DFT results

- a-InGaZnO4 (cooling rate 270 K/ps), In atom (with a share of the trapped electrons; neighbours O at 2.09, 2.27, 2.28 and 2.39 Å; nearest metal Zn at 2.77 Å; 1.59 Å from the defect) at an O vacancy (charge 0; the missing O was bonded to 1 In, 1 Ga and 2 Zn; nearest metals In at 1.6 Å, Zn at 1.8 Å, Ga at 2.3 Å, Zn at 2.8 Å and Ga at 3.4 Å): DFT-r2SCAN (remark: such values missed their lab check, which had only other elements; a learned potential made the glass) QCC C_Q for In-115 -247 MHz, EFG asymmetry parameter η 0.72